Simulation summary

- Im-3m Mo(110) on Ima2 Ca2Al2O5(010): r²SCAN+rVV10 (remark: this method failed a lab check: work of separation) work of interfacial separation 1.90 J/m^2
- film of fluorite-type HgF2 (111) on trigonal La2O3 (0001): r²SCAN+rVV10 work of interfacial separation 1.44 J/m^2, shortest distance across the interface 2.26 angstrom, interface dipole 0.57 eV
- P4/mmm TiAlN2(001) [rock salt (100)] on Pnma SrTa2O6(100): r²SCAN+rVV10 (remark: this method failed a lab check: work of separation) work of interfacial separation 1.37 J/m^2
- Pnma LaCrO3(110) on C2/c Ta2O5(100): r²SCAN+rVV10 work of interfacial separation 1.83 J/m^2, shortest distance across the interface 1.95 angstrom, interface dipole -2.33 eV
- P63/mmc Ti2AlN(10-10) on R-3m PdCoO2(01-12): r²SCAN+rVV10 work of interfacial separation 2.13 J/m^2, shortest distance across the interface 1.87 angstrom, Φ(Ti2AlN) − Φ(PdCoO2) -0.97 eV
- P-62m Pd2Si(10-10) on P4mm BaTiO3(110): r²SCAN+rVV10 (remark: this method failed a lab check: work of separation) work of interfacial separation 1.13 J/m^2
- film of orthorhombic RbO (011) on orthorhombic LaScO3 (111): r²SCAN+rVV10 work of interfacial separation 0.58 J/m^2, shortest distance across the interface 2.35 angstrom, interface dipole -0.99 eV
- film of cubic ZnS (110) on orthorhombic Ca2Ga2O5 (010): r²SCAN+rVV10 work of interfacial separation 1.28 J/m^2, shortest distance across the interface 1.96 angstrom, interface dipole 0.70 eV
- film of cubic ZnSe (110) on tetragonal InGaAs2 (112) [zincblende (110)]: r²SCAN+rVV10 work of separation (WoS) 1.24 J/m^2, minimum film–substrate interatomic distance 2.42 angstrom, interface dipole 0.15 eV
- film of orthorhombic ZnGeN2 (010) on pyroxene-type BiGaO3 (001): r²SCAN+rVV10 work of interfacial separation 1.98 J/m^2, shortest distance across the interface 1.80 angstrom, interface dipole -0.51 eV
- film of cation-ordered rock-salt Li3NbO4 (110) on orthorhombic BaSiO3 (001): r²SCAN+rVV10 work of interfacial separation 0.88 J/m^2, shortest distance across the interface 1.81 angstrom, interface dipole 0.85 eV
- Fm-3m BaTe(100) on P4mm BaTiO3(100): r²SCAN+rVV10 work of interfacial separation 0.66 J/m^2, shortest distance across the interface 2.59 angstrom, interface dipole -0.28 eV